Calculated properties

With DFT-r2SCAN, we obtain for orthorhombic ordered Sr0.5Ca1.5CoAgN in Fmmm (remark: doubtful) a density of states within about 0.2 eV of the Fermi level of 0.469 states/eV per atom.
Measurements on Mn3Ir (Pm-3m) find an ordered moment of 2.6 μB (L12 (AuCu3 type), for Mn). With BEEF-vdW, we obtain for cubic Mn3Ir in Pm-3m a density of states within about 0.2 eV of the Fermi level of 1.340 states/eV per atom, a mean Fermi velocity of 3.528 10⁵ m/s, a spin polarisation near the Fermi level of 7.94 % and a largest spin moment on one atom of 0.855 μB.
With DFT (LDA), we obtain for orthorhombic Cd2LaRh in Cmcm a density of states within about 0.2 eV of the Fermi level of 0.577 states/eV per atom.
With DFT-HSE06, we obtain for orthorhombic MoAs2 in Cmc21 a density of states within about 0.2 eV of the Fermi level of 0.093 states/eV per atom.